Formula, Space group, Case, Method, Formation energy from the elements [eV atom⁻¹]
Rb2CrSnCl6, I4/mmm, -, r2SCAN+U+rVV10, -1.64
V2Cl5F, Fdd2, -, DFT-r2SCAN, -1.89
Au2O (aurous oxide), Fd-3m, no spin, DFT-PBE, 0.23
Zn7Ga11Sn7P25, P1, -, DFT-r2SCAN, -0.38
Ni3IrH, Pm-3m, -, DFT-r2SCAN, 0.10
Lu2O2Se, P63/mmc, -, rev-vdW-DF2, -3.17
Ru4Al3B2, P4/mmm, -, DFT-r2SCAN, -0.64
AlMoF6, Fm-3m, -, DFT-PBE, -2.85
Pd4CuHg2Sn, Cmmm, -, DFT-r2SCAN, -0.26
Ba2BiF, Cmcm, -, r2SCAN+rVV10, -2.34
MgNi3H4, Pm-3m, -, DFT-r2SCAN, -0.03
RbCuCN2, P6_3/mmc, no spin, DFT-r2SCAN, -0.14